Computed values

## N_i at the CoSi2(111)/3C-SiC(111) CSL interface (both surfaces Si-terminated), one solute atom per 1.10 nm², matched at 9:13 surface cells, rotated by 13.9°, SiC strained by 1.5% and 1.5%
r²SCAN results
remark: this method missed its lab check; an idealized interface, with no sites tried inside the SiC
ΔW_sep per solute atom (Rice-Wang), solute on the CoSi2 fracture surface, negative for embrittlement: 0.93 eV
ΔW_sep (solute on the CoSi2 fracture surface): 0.14 J/m2

## Ti impurity at the Σ9 (114)[1-10] symmetric tilt grain boundary in face-centered cubic Cu, one solute atom per 1.08 nm²
GGA-PBEsol results
remark: only its sign in r2SCAN was checked against measurements
effect of solute on work of separation, per solute atom, Rice-Wang (positive = cohesion-enhancing, negative = embrittling), ground-state solute site on either fracture surface: 0.25 eV

## Cl segregant at the Σ11 (113)[1-10] STGB in fcc Rh, one solute atom per 0.84 nm²
r²SCAN results
remark: only its sign was checked against measurements
effect of solute on work of separation, per solute atom, Rice-Wang (positive = cohesion-enhancing, negative = embrittling), ground-state solute site on either fracture surface: -4.48 eV
ΔW_sep (solute at its lowest-energy fracture-surface site): -0.86 J/m2

## Si substituted for Cu at the (211) twin boundary of θ-phase CuAl2, one solute atom per 0.74 nm²
r²SCAN results
remark: not checked against measurements
effect of solute on work of separation, per solute atom, Rice-Wang (positive = cohesion-enhancing, negative = embrittling), ground-state solute site on either fracture surface: -0.73 eV
ΔW_sep (solute at its lowest-energy fracture-surface site): -0.16 J/m2
free-surface segregation energy ΔE_seg^FS in CuAl2, relative to the solute on a substitutional bulk site, for the most stable site on either fracture surface (negative = segregation favored): -0.89 eV

## Zn at the Σ13 (31-40)[0001] symmetric tilt grain boundary in hcp Ru, one solute atom per 0.83 nm²
RPBE results
remark: only its sign in r2SCAN was checked against measurements; the host has moments that may be an artifact
effect of solute on work of separation, per solute atom, Rice-Wang (positive = cohesion-enhancing, negative = embrittling), ground-state solute site on either fracture surface: -1.20 eV

## Ta at the bcc Mo Σ11 (332)[1-10] symmetric tilt boundary, one solute atom per 0.93 nm²
RPBE results
remark: only its sign in r2SCAN was checked against measurements
effect of solute on work of separation, per solute atom, Rice-Wang (positive = cohesion-enhancing, negative = embrittling), ground-state solute site on either fracture surface: 0.11 eV

## Ta at the coincidence interface of Cu(111) with Ta-terminated WC-type TaN(0001), one solute atom per 0.66 nm², matched at 4:3 surface cells, rotated by 30°, TaN strained by -0.6% and -0.6%
r²SCAN results
remark: this method missed its lab check; an idealized interface, with no sites tried inside the TaN; the host has moments that may be an artifact; the conductor would break within itself first
solute-induced change in the work of separation per solute atom in the Rice-Wang model, solute on the Cu side after fracture (negative = embrittling): 0.62 eV
change in work of separation per unit area (solute on the Cu fracture surface): 0.15 J/m2

## interfacial Cu in the Ru(0001)/N-TiN(111) coincidence interface (N-terminated TiN), one solute atom per 1.01 nm², matched at 16:13 surface cells, rotated by 13.9°, TiN strained by 0.3% and 0.3%
GGA-PBEsol results
remark: the same calculation in r2SCAN missed its lab check; an idealized interface, with no sites tried inside the TiN
ΔW_sep per solute atom (Rice-Wang), solute on the TiN fracture surface, negative for embrittlement: -0.58 eV

## ruthenium at the coincidence-lattice interface of rhodium (111) with the titanium-terminated (111) face of TiN, one solute atom per 1.00 nm², matched at 16:13 surface cells, rotated by 13.9°, TiN strained by -0.4% and -0.4%
r²SCAN results
remark: this method missed its lab check; an idealized interface, with no sites tried inside the TiN; the conductor would break within itself first
solute-induced change in the work of separation per solute atom in the Rice-Wang model, solute on the Rh side after fracture (negative = embrittling): -0.21 eV
change in work of separation per unit area (solute on the Rh fracture surface): -0.03 J/m2

## O solute atom at the [001] symmetric tilt Σ5 (210) grain boundary in face-centred cubic Ir, one solute atom per 0.83 nm²
GGA-PBEsol results
remark: only its sign in r2SCAN was checked against measurements; a lower, rearranged form isn't counted; the fracture surfaces are metastable
effect of solute on work of separation, per solute atom, Rice-Wang (positive = cohesion-enhancing, negative = embrittling), ground-state solute site on either fracture surface: -2.95 eV

## Cu_Ni at the (110) twin boundary of MnP-type NiSi, one solute atom per 0.68 nm²
r²SCAN results
remark: not checked against measurements; the fracture surfaces are metastable
effect of solute on work of separation, per solute atom, Rice-Wang (positive = cohesion-enhancing, negative = embrittling), ground-state solute site on either fracture surface: -0.50 eV
ΔW_sep (solute at its lowest-energy fracture-surface site): -0.12 J/m2
free-surface segregation energy ΔE_seg^FS in NiSi, relative to the solute on a substitutional bulk site, for the most stable site on either fracture surface (negative = segregation favored): -0.77 eV

## C at the coincidence interface of Cu(111) with C-terminated 3C-SiC(-1-1-1), one solute atom per 0.72 nm², matched at 13:9 surface cells, rotated by 13.9°, SiC strained by -1.4% and -1.4%
GGA-PBEsol results
remark: the same calculation in r2SCAN missed its lab check; an idealized interface, with no sites tried inside the SiC
solute-induced change in the work of separation per solute atom in the Rice-Wang model, solute on the Cu side after fracture (negative = embrittling): -0.14 eV